With PBEsol, we obtain for CaCuO2 (Cmmm, no. 65) a N(E) within ~0.4 eV of E_F of 0.333 states/eV per atom, a G_Hill of 51.66 GPa, an E_VRH of 135.3 GPa, a polycrystalline Poisson's ratio ν (Hill average) of 0.309, a v_L (polycrystal) of 6.275 km s⁻¹ and an aggregate shear-wave velocity V_S of 3.297 km s⁻¹. With r²SCAN, we obtain for Ta substituting for Hf in HfFeZn4 (F-43m) (1 in 4) (remark: doubtful: the moment doesn't fit the electron count, so bands are partly filled on this k-mesh) a total spin moment m_s of the cell of 5.61 Bohr magnetons and a maximum local spin moment of 2.605 Bohr magnetons. With HSE06+D3(BJ), we obtain for HfTi4Se5Te5 (P3m1) a N(E) within ~0.4 eV of E_F of 0.283 states/eV per atom. With r²SCAN+rVV10, we obtain for the Y2MnAsO8(100) surface (I-4m2, no. 119) (3.5 Å thick film) an ionization energy of 5.94 eV.